Calculated properties

## amorphous InGaZnO4 of low density (5.53 g/cm³), O atom (bonded to 3 In; 3.61 Å from the defect) at interstitial H (charge -1; as a hydroxyl; nearest metals Ga at 2.4 Å, Zn at 2.5 Å, Zn at 2.5 Å, Zn at 2.9 Å and Ga at 3.1 Å)
r²SCAN results
remark: not checked against measurements; a learned potential made the glass; it may ionize in a larger cell; metals trap two of the electrons, and in HSE06 such forms are almost never as stable as charge +1; includes a lasting rearrangement of the glass; without the cell's charged background, about 0.2 eV higher per unit of positive charge; with the core hole its sign may differ
initial-state ΔBE(O 1s) vs. the O mean in the defect-free film: -0.04 eV
initial-state O 1s core-level binding energy shift relative to the same atom in the defect-free structure: 0.37 eV